First-principles data

Q: What does DD-PBE0 on HSE06 geometries give for the La-C pair (La_Hf–C_O) in m-HfO2 (charge -2, spin 1/2, on the O site with 4 Hf at a mean 2.20 Å, about C1 symmetry, nucleus: La with 6 O at 2.25 to 2.46 Å and 1 C at 2.37 Å, part of the defect, 2.37 Å from the atom with the most spin)?
A: The site spin magnetisation (Voronoi-cell integration) is 0.086 electrons.

Q: What does r2SCAN on HSE06 geometries give for the vacancy-Bi pair (Vac_Si–Bi_Si) in Si (charge -1, spin 1, about C3v symmetry, nucleus: Si with 4 Si at 2.36 to 2.37 Å, 3.92 Å from the atom with the most spin, mean of 6 alike)?
A: The site spin magnetisation (Voronoi-cell integration) is 0.029 electrons.

Task: estimate the r2SCAN on HSE06 geometries result for an interstitial Ir atom (Ir_i) in 4H-SiC (4H polytype, charge 0, spin 1/2, about C1 symmetry, nucleus: C with 4 Si at 1.82 to 1.90 Å, 2.84 Å from the atom with the most spin).
Answer: site spin magnetisation (Voronoi-cell integration) 0.029 electrons

Task: estimate the DD-PBE0 on HSE06 geometries result for the H-Si pair (H_i–Si_In) in InP (charge +1, spin 1/2, about C3v symmetry, nucleus: P with 4 In at 2.55 to 2.56 Å, 8.67 Å from the atom with the most spin, mean of 3 alike) (remark: this charge is never the stable one).
Answer: site spin magnetisation (Voronoi-cell integration) 0.015 electrons

Task: estimate the r2SCAN on HSE06 geometries result for the La-La pair (La_Zr–La_Hf) in HfZrO4 (No. 7) (polar orthorhombic phase, Hf and Zr in alternate (001) planes, charge -1, spin 1/2, about C1 symmetry, nucleus: La with 8 O at 2.22 to 3.00 Å, part of the defect, 6.36 Å from the atom with the most spin) (remark: this charge is never the stable one; the defect's images may have set the spin's place).
Answer: site spin magnetisation (Voronoi-cell integration) 0.000 electrons

Q: What does r2SCAN on HSE06 geometries give for Hf on Y's site next to a vacancy of Y in cubic Y2O3 (Ia-3) (charge -1, spin 1/2, on the Y site with 6 O at a mean 2.28 Å and the Y site with 6 O at a mean 2.28 Å, about C1 symmetry, nucleus: Y with 6 O at 2.21 to 2.37 Å, 2.28 Å from the atom with the most spin) (remark: this charge is never the stable one)?
A: The site spin magnetisation (Voronoi-cell integration) is -0.011 electrons.

Q: What does DD-PBE0 on HSE06 geometries give for a Pd-for-Si substitution (Pd_Si) in beta-Si3N4 (charge 0, spin 1, about C1 symmetry, nucleus: Si with 4 N at 1.71 to 1.75 Å, 2.89 Å from the atom with the most spin) (remark: the ground state is unsure)?
A: The site spin magnetisation (Voronoi-cell integration) is 0.003 electrons.

Q: What does PBEsol on HSE06 geometries give for the vacancy-Si pair (Vac_Hf–Si_Hf) in hafnon (HfSiO4) (charge 0, spin 1, about C1 symmetry, nucleus: Hf with 8 O at 1.99 to 2.37 Å, 2.37 Å from the atom with the most spin)?
A: The site spin magnetisation (Voronoi-cell integration) is -0.009 electrons.